[DFT (r2SCAN)] Na3IrCl6 in P21/c: nearest neighbours (Ir–Cl) = 2.36 Å, nearest neighbours (Na–Cl) = 2.73 Å
[DFT (r2SCAN)] orthorhombic MgRh4Ga3 in Pmmm: nearest neighbours (Rh–Ga) = 2.53 Å, nearest neighbours (Mg–Rh) = 2.61 Å
[DFT (r2SCAN)] ZnInSnS4 in Imma: nearest neighbours (Zn–S) = 2.35 Å, nearest neighbours (In–S) = 2.63 Å, nearest neighbours (Sn–S) = 2.68 Å
[DFT (r2SCAN)] orthorhombic Rb2MgSn in Cmcm: nearest neighbours (Mg–Sn) = 2.79 Å, nearest neighbours (Rb–Rb) = 3.90 Å
[r2SCAN+rVV10] hexagonal Na3Sr3SbAs2 in P-62m: nearest neighbours (Na–As) = 3.02 Å, nearest neighbours (Na–Sb) = 3.06 Å, nearest neighbours (Sr–As) = 3.31 Å
[DFT (r2SCAN)] tetragonal Ti3MoCo2 in P4/mmm: nearest neighbours (Ti–Co) = 2.59 Å, nearest neighbours (Ti–Mo) = 2.67 Å
[DFT (r2SCAN)] tetragonal Y2PdCu3Al4 in P-4m2: nearest neighbours (Cu–Al) = 2.40 Å, nearest neighbours (Pd–Al) = 2.47 Å, nearest neighbours (Y–Cu) = 3.14 Å
[DFT (r2SCAN)] rhombohedral LiBi2InO6 in R3: nearest neighbours (Li–O) = 2.05 Å, nearest neighbours (Bi–O) = 2.10 Å, nearest neighbours (In–O) = 2.13 Å